Computed values

We ran r2SCAN meta-GGA on amorphous Mg70Cu24Ag6 (remark: a learned potential made the glass; this method failed its lab check) and found that its total thermal conductivity κ_tot at 100 K is 4.00 W/(m·K), its total thermal conductivity κ_tot at 150 K is 5.74 W/(m·K), its total thermal conductivity κ_tot at 200 K is 7.37 W/(m·K), its total thermal conductivity κ_tot at 250 K is 8.95 W/(m·K), its total thermal conductivity κ_tot at 400 K is 14.1 W/(m·K) and its total thermal conductivity κ_tot at 500 K is 18.1 W/(m·K).
When W–Ni–B–P glass (35 at.% W, 25 at.% Ni, 15 at.% B and 25 at.% P) is calculated with r2SCAN meta-GGA (remark: a learned potential made the glass; this method failed its lab check), the total thermal conductivity κ_tot at 600 K is 7.28 W/(m·K).
We ran r2SCAN meta-GGA on Ta–N glass (67 at.% Ta and 33 at.% N) (remark: a learned potential made the glass; some cells are partly ordered; this method failed its lab check) and found that its total thermal conductivity κ_tot at 600 K is 7.32 W/(m·K).
We ran r2SCAN meta-GGA on glassy W–Si (67 at.% W and 33 at.% Si) (remark: a learned potential made the glass; this method failed its lab check) and found that its total thermal conductivity κ_tot at 100 K is 1.73 W/(m·K), its total thermal conductivity κ_tot at 150 K is 2.46 W/(m·K), its total thermal conductivity κ_tot at 200 K is 3.16 W/(m·K), its total thermal conductivity κ_tot at 250 K is 3.86 W/(m·K), its total thermal conductivity κ_tot at 400 K is 6.01 W/(m·K) and its total thermal conductivity κ_tot at 500 K is 7.48 W/(m·K).
We ran r2SCAN meta-GGA on glassy Ca–Al (55 at.% Ca and 45 at.% Al) (remark: a learned potential made the glass; this method failed its lab check) and found that its total thermal conductivity κ_tot at 600 K is 6.36 W/(m·K).
We ran r2SCAN meta-GGA on amorphous Ni50Zr50 (remark: a learned potential made the glass; this method failed its lab check) and found that its total thermal conductivity κ_tot at 100 K is 1.96 W/(m·K), its total thermal conductivity κ_tot at 150 K is 2.76 W/(m·K), its total thermal conductivity κ_tot at 200 K is 3.51 W/(m·K), its total thermal conductivity κ_tot at 250 K is 4.26 W/(m·K), its total thermal conductivity κ_tot at 400 K is 6.47 W/(m·K) and its total thermal conductivity κ_tot at 500 K is 7.95 W/(m·K).
We ran r2SCAN meta-GGA on Ni–Cu–Si–P glass (45 at.% Ni, 14 at.% Cu, 18 at.% Si and 23 at.% P) (remark: a learned potential made the glass; this method failed its lab check) and found that its total thermal conductivity κ_tot at 600 K is 8.68 W/(m·K).
We ran r2SCAN meta-GGA on glassy Mo–Nb–Ti (59 at.% Mo, 25 at.% Nb and 16 at.% Ti) (remark: a learned potential made the glass; some cells are partly ordered; this method failed its lab check) and found that its total thermal conductivity κ_tot at 600 K is 14.2 W/(m·K).
We ran r2SCAN meta-GGA on amorphous Cu57Y43 (remark: a learned potential made the glass; this method failed its lab check) and found that its total thermal conductivity κ_tot at 100 K is 1.97 W/(m·K), its total thermal conductivity κ_tot at 150 K is 2.78 W/(m·K), its total thermal conductivity κ_tot at 200 K is 3.55 W/(m·K), its total thermal conductivity κ_tot at 250 K is 4.32 W/(m·K), its total thermal conductivity κ_tot at 400 K is 6.62 W/(m·K) and its total thermal conductivity κ_tot at 500 K is 8.17 W/(m·K).
We ran r2SCAN meta-GGA on WN glass (atomic ratio W:N = 80:20) (remark: a learned potential made the glass; this method failed its lab check) and found that its total thermal conductivity κ_tot at 100 K is 1.92 W/(m·K), its total thermal conductivity κ_tot at 150 K is 2.68 W/(m·K), its total thermal conductivity κ_tot at 200 K is 3.40 W/(m·K), its total thermal conductivity κ_tot at 250 K is 4.11 W/(m·K), its total thermal conductivity κ_tot at 400 K is 6.31 W/(m·K) and its total thermal conductivity κ_tot at 500 K is 7.83 W/(m·K).
When glassy Cu–La–Ti (64 at.% Cu, 23 at.% La and 13 at.% Ti) is calculated with r2SCAN meta-GGA (remark: a learned potential made the glass; this method failed its lab check), the total thermal conductivity κ_tot at 100 K is 1.89 W/(m·K), the total thermal conductivity κ_tot at 150 K is 2.69 W/(m·K), the total thermal conductivity κ_tot at 200 K is 3.47 W/(m·K), the total thermal conductivity κ_tot at 250 K is 4.25 W/(m·K), the total thermal conductivity κ_tot at 400 K is 6.57 W/(m·K) and the total thermal conductivity κ_tot at 500 K is 8.13 W/(m·K).
We ran r2SCAN meta-GGA on amorphous W50Ir40Au10 (remark: a learned potential made the glass; some cells are partly ordered; this method failed its lab check) and found that its total thermal conductivity κ_tot at 100 K is 1.94 W/(m·K), its total thermal conductivity κ_tot at 150 K is 2.73 W/(m·K), its total thermal conductivity κ_tot at 200 K is 3.52 W/(m·K), its total thermal conductivity κ_tot at 250 K is 4.31 W/(m·K), its total thermal conductivity κ_tot at 400 K is 6.73 W/(m·K) and its total thermal conductivity κ_tot at 500 K is 8.39 W/(m·K).
We ran r2SCAN meta-GGA on glassy Ti–Ni (64 at.% Ti and 36 at.% Ni) (remark: a learned potential made the glass; this method failed its lab check) and found that its total thermal conductivity κ_tot at 100 K is 1.78 W/(m·K), its total thermal conductivity κ_tot at 150 K is 2.51 W/(m·K), its total thermal conductivity κ_tot at 200 K is 3.17 W/(m·K), its total thermal conductivity κ_tot at 250 K is 3.81 W/(m·K), its total thermal conductivity κ_tot at 400 K is 5.74 W/(m·K) and its total thermal conductivity κ_tot at 500 K is 7.05 W/(m·K).
When glassy Mo–Ti–Nb–P (58 at.% Mo, 16 at.% Ti, 12 at.% Nb and 14 at.% P) is calculated with r2SCAN meta-GGA (remark: a learned potential made the glass; this method failed its lab check), the total thermal conductivity κ_tot at 100 K is 2.21 W/(m·K), the total thermal conductivity κ_tot at 150 K is 3.15 W/(m·K), the total thermal conductivity κ_tot at 200 K is 4.05 W/(m·K), the total thermal conductivity κ_tot at 250 K is 4.93 W/(m·K), the total thermal conductivity κ_tot at 400 K is 7.60 W/(m·K) and the total thermal conductivity κ_tot at 500 K is 9.39 W/(m·K).
When glassy TiAl (atomic ratio Ti:Al = 75:25) is calculated with r2SCAN meta-GGA (remark: a learned potential made the glass; some cells are partly ordered; this method failed its lab check), the total thermal conductivity κ_tot at 100 K is 1.76 W/(m·K), the total thermal conductivity κ_tot at 150 K is 2.48 W/(m·K), the total thermal conductivity κ_tot at 200 K is 3.12 W/(m·K), the total thermal conductivity κ_tot at 250 K is 3.73 W/(m·K), the total thermal conductivity κ_tot at 400 K is 5.55 W/(m·K) and the total thermal conductivity κ_tot at 500 K is 6.81 W/(m·K).
We ran r2SCAN meta-GGA on glassy Ti–La–Nb (55 at.% Ti, 27 at.% La and 18 at.% Nb) (remark: a learned potential made the glass; the alloy has partly unmixed; this method failed its lab check) and found that its total thermal conductivity κ_tot at 600 K is 10.3 W/(m·K).
We ran r2SCAN meta-GGA on amorphous Mo50Nb32Ni18 (remark: a learned potential made the glass; some cells are partly ordered; this method failed its lab check) and found that its total thermal conductivity κ_tot at 600 K is 13.9 W/(m·K).
When glassy Ni–Ti–Al–P (44 at.% Ni, 27 at.% Ti, 19 at.% Al and 10 at.% P) is calculated with r2SCAN meta-GGA (remark: a learned potential made the glass; some cells are partly ordered; this method failed its lab check), the total thermal conductivity κ_tot at 100 K is 1.74 W/(m·K), the total thermal conductivity κ_tot at 150 K is 2.47 W/(m·K), the total thermal conductivity κ_tot at 200 K is 3.13 W/(m·K), the total thermal conductivity κ_tot at 250 K is 3.76 W/(m·K), the total thermal conductivity κ_tot at 400 K is 5.59 W/(m·K) and the total thermal conductivity κ_tot at 500 K is 6.80 W/(m·K).
When glassy W–Y–Zr–Al (51 at.% W, 20 at.% Y, 17 at.% Zr and 12 at.% Al) is calculated with r2SCAN meta-GGA (remark: a learned potential made the glass; this method failed its lab check), the total thermal conductivity κ_tot at 100 K is 1.70 W/(m·K), the total thermal conductivity κ_tot at 150 K is 2.42 W/(m·K), the total thermal conductivity κ_tot at 200 K is 3.11 W/(m·K), the total thermal conductivity κ_tot at 250 K is 3.80 W/(m·K), the total thermal conductivity κ_tot at 400 K is 5.90 W/(m·K) and the total thermal conductivity κ_tot at 500 K is 7.31 W/(m·K).
We ran r2SCAN meta-GGA on glassy CuHf (atomic ratio Cu:Hf = 50:50) (remark: a learned potential made the glass; this method failed its lab check) and found that its total thermal conductivity κ_tot at 100 K is 1.71 W/(m·K), its total thermal conductivity κ_tot at 150 K is 2.41 W/(m·K), its total thermal conductivity κ_tot at 200 K is 3.10 W/(m·K), its total thermal conductivity κ_tot at 250 K is 3.78 W/(m·K), its total thermal conductivity κ_tot at 400 K is 5.83 W/(m·K) and its total thermal conductivity κ_tot at 500 K is 7.21 W/(m·K).
When glassy Ti–Zr (53 at.% Ti and 47 at.% Zr) is calculated with r2SCAN meta-GGA (remark: a learned potential made the glass; some cells are partly ordered; this method failed its lab check), the total thermal conductivity κ_tot at 600 K is 9.87 W/(m·K).
We ran r2SCAN meta-GGA on glassy TiZr (atomic ratio Ti:Zr = 60:40) (remark: a learned potential made the glass; some cells are partly ordered; this method failed its lab check) and found that its total thermal conductivity κ_tot at 100 K is 2.00 W/(m·K), its total thermal conductivity κ_tot at 150 K is 2.82 W/(m·K), its total thermal conductivity κ_tot at 200 K is 3.59 W/(m·K), its total thermal conductivity κ_tot at 250 K is 4.35 W/(m·K), its total thermal conductivity κ_tot at 400 K is 6.63 W/(m·K) and its total thermal conductivity κ_tot at 500 K is 8.18 W/(m·K).
When glassy Ta–Si (74 at.% Ta and 26 at.% Si) is calculated with r2SCAN meta-GGA (remark: a learned potential made the glass; this method failed its lab check), the total thermal conductivity κ_tot at 100 K is 1.68 W/(m·K), the total thermal conductivity κ_tot at 150 K is 2.35 W/(m·K), the total thermal conductivity κ_tot at 200 K is 3.00 W/(m·K), the total thermal conductivity κ_tot at 250 K is 3.64 W/(m·K), the total thermal conductivity κ_tot at 400 K is 5.58 W/(m·K) and the total thermal conductivity κ_tot at 500 K is 6.91 W/(m·K).
When glassy Zr–Hf–P (53 at.% Zr, 34 at.% Hf and 13 at.% P) is calculated with r2SCAN meta-GGA (remark: a learned potential made the glass; some cells are partly ordered; this method failed its lab check), the total thermal conductivity κ_tot at 100 K is 1.75 W/(m·K), the total thermal conductivity κ_tot at 150 K is 2.47 W/(m·K), the total thermal conductivity κ_tot at 200 K is 3.18 W/(m·K), the total thermal conductivity κ_tot at 250 K is 3.88 W/(m·K), the total thermal conductivity κ_tot at 400 K is 6.01 W/(m·K) and the total thermal conductivity κ_tot at 500 K is 7.45 W/(m·K).
We ran r2SCAN meta-GGA on glassy Zr–Ti–Si (75 at.% Zr, 18 at.% Ti and 7 at.% Si) (remark: a learned potential made the glass; some cells are partly ordered; this method failed its lab check) and found that its total thermal conductivity κ_tot at 100 K is 1.97 W/(m·K), its total thermal conductivity κ_tot at 150 K is 2.79 W/(m·K), its total thermal conductivity κ_tot at 200 K is 3.58 W/(m·K), its total thermal conductivity κ_tot at 250 K is 4.37 W/(m·K), its total thermal conductivity κ_tot at 400 K is 6.74 W/(m·K) and its total thermal conductivity κ_tot at 500 K is 8.34 W/(m·K).
We ran r2SCAN meta-GGA on glassy Ni–Zr–Ti (64 at.% Ni, 19 at.% Zr and 17 at.% Ti) (remark: a learned potential made the glass; some cells are partly ordered; this method failed its lab check) and found that its total thermal conductivity κ_tot at 600 K is 9.38 W/(m·K).
When glassy Ti–Ta–B (49 at.% Ti, 20 at.% Ta and 31 at.% B) is calculated with r2SCAN meta-GGA (remark: a learned potential made the glass; this method failed its lab check), the total thermal conductivity κ_tot at 100 K is 1.60 W/(m·K), the total thermal conductivity κ_tot at 150 K is 2.29 W/(m·K), the total thermal conductivity κ_tot at 200 K is 2.95 W/(m·K), the total thermal conductivity κ_tot at 250 K is 3.59 W/(m·K), the total thermal conductivity κ_tot at 400 K is 5.52 W/(m·K) and the total thermal conductivity κ_tot at 500 K is 6.81 W/(m·K).
When glassy Ni–Pt–Al (54 at.% Ni, 28 at.% Pt and 18 at.% Al) is calculated with r2SCAN meta-GGA (remark: a learned potential made the glass; some cells are partly ordered; this method failed its lab check), the total thermal conductivity κ_tot at 100 K is 3.00 W/(m·K), the total thermal conductivity κ_tot at 150 K is 4.38 W/(m·K), the total thermal conductivity κ_tot at 200 K is 5.74 W/(m·K), the total thermal conductivity κ_tot at 250 K is 7.09 W/(m·K), the total thermal conductivity κ_tot at 400 K is 11.1 W/(m·K) and the total thermal conductivity κ_tot at 500 K is 13.9 W/(m·K).
When glassy Zr–Y (61 at.% Zr and 39 at.% Y) is calculated with r2SCAN meta-GGA (remark: a learned potential made the glass; some cells are partly ordered; this method failed its lab check), the total thermal conductivity κ_tot at 100 K is 1.71 W/(m·K), the total thermal conductivity κ_tot at 150 K is 2.39 W/(m·K), the total thermal conductivity κ_tot at 200 K is 3.05 W/(m·K), the total thermal conductivity κ_tot at 250 K is 3.70 W/(m·K), the total thermal conductivity κ_tot at 400 K is 5.67 W/(m·K) and the total thermal conductivity κ_tot at 500 K is 7.00 W/(m·K).
We ran r2SCAN meta-GGA on glassy Hf–Cu (58 at.% Hf and 42 at.% Cu) (remark: a learned potential made the glass; this method failed its lab check) and found that its total thermal conductivity κ_tot at 100 K is 1.69 W/(m·K), its total thermal conductivity κ_tot at 150 K is 2.37 W/(m·K), its total thermal conductivity κ_tot at 200 K is 3.04 W/(m·K), its total thermal conductivity κ_tot at 250 K is 3.71 W/(m·K), its total thermal conductivity κ_tot at 400 K is 5.73 W/(m·K) and its total thermal conductivity κ_tot at 500 K is 7.09 W/(m·K).
We ran r2SCAN meta-GGA on amorphous Zr66Si34 (remark: a learned potential made the glass; this method failed its lab check) and found that its total thermal conductivity κ_tot at 600 K is 7.98 W/(m·K).
We ran r2SCAN meta-GGA on glassy Ca–Ti–Zr–Ni (54 at.% Ca, 21 at.% Ti, 18 at.% Zr and 7 at.% Ni) (remark: a learned potential made the glass; the alloy has partly unmixed; this method failed its lab check) and found that its total thermal conductivity κ_tot at 600 K is 9.64 W/(m·K).